| crystal | system | method | remark | Ni-Al bond length (min) [Å] | longest Ni–Al bond [Å] | min. Ni-Ni bond distance [Å] | maximum Ni–Ni bond length [Å] | nickel–bromine bond distance to the adsorbate [Å] |
|---|---|---|---|---|---|---|---|---|
| clean (110)-oriented NiAl surface | surface Ni atom (bonded to 6 Al and 4 Ni, and to Br of the adsorbate; 0.2 Å below the adsorbate-free surface's top heavy atom; one of 2 alike) beside reacted SiBr4 (split into Br3Si (on Al and Ni) and Br (on Al and Ni)), 1.08 nm⁻² coverage | r2SCAN+rVV10 | other products may be lower | 2.39 | 2.58 | 2.78 | 2.88 | 2.55 |